compound	symmetry	theory	mean atomic volume [Å³ per atom]
C18H28N2Si2	P-1	r2SCAN+rVV10	9
Cs2IrCl2F4	I4/mmm, tetragonal	r2SCAN+rVV10	22
aluminum vanadium sulfide Al2VS4	C2/m, monoclinic	r2SCAN	17
tantalum ruthenium selenide TaRuSe4	Pmn21, orthorhombic	r2SCAN+rVV10	22
calcium indium oxide Ca6InO8	Fm-3m, cubic	r2SCAN	14
Ni8Al intermetallic	I4/mmm, tetragonal	r2SCAN	11
lithium zinc niobium oxide Li3ZnNb4O12	P1, triclinic	r2SCAN	11
C12H16Cl2O2	P21/c, monoclinic	r2SCAN+rVV10	9
ScCu2Au8 intermetallic	C2/m, monoclinic	r2SCAN	17
ScHf2In3 intermetallic	P4/mmm, tetragonal	r2SCAN	22
Mg3Pt4Al intermetallic	P4/mmm, tetragonal	r2SCAN	15
C24H28LiN8PrS4	I-4, tetragonal	r2SCAN+rVV10	11